Calculated properties

r²SCAN+rVV10 gives monoclinic Rb5P4 (C2/m, #12) a nearest neighbours (P–P) of 2.18 Å and a nearest neighbours (Rb–P) of 3.40 Å. r2SCAN predicts that Ti10VSb5 (I422) has a nearest neighbours (Ti–Ti) of 2.64 Å, a nearest neighbours (V–Sb) of 2.64 Å, a nearest neighbours (Ti–V) of 2.73 Å and a nearest neighbours (Ti–Sb) of 2.76 Å. r2SCAN predicts that tetragonal CaGeP (P4/nmm, #129) has a nearest neighbours (Ge–P) of 2.25 Å and a nearest neighbours (Ca–P) of 2.88 Å. r2SCAN gives MoNiPt6 (C2/m) a nearest neighbours (Mo–Pt) of 2.72 Å, a nearest neighbours (Pt–Pt) of 2.73 Å and a nearest neighbours (Ni–Pt) of 2.74 Å. r2SCAN predicts that orthorhombic Ba2AgSi3 (Fmmm, #69) has a nearest neighbours (Si–Si) of 2.38 Å, a nearest neighbours (Ag–Si) of 2.58 Å, a nearest neighbours (Ba–Si) of 3.42 Å and a nearest neighbours (Ba–Ag) of 3.52 Å. r²SCAN+rVV10 predicts that orthorhombic Sr11InSb9 (Iba2, #45) has a nearest neighbours (Sb–Sb) of 2.86 Å, a nearest neighbours (In–Sb) of 2.93 Å and a nearest neighbours (Sr–Sb) of 3.19 Å. r²SCAN+rVV10 gives monoclinic CeU2Se6 (C2/m, #12) a nearest neighbours (U–Se) of 2.75 Å and a nearest neighbours (Ce–Se) of 2.91 Å. r2SCAN gives tetragonal LaMg2Cu2 (I4/mmm, #139) a nearest neighbours (Cu–Cu) of 2.48 Å, a nearest neighbours (Mg–Cu) of 2.76 Å and a nearest neighbours (La–Cu) of 3.18 Å.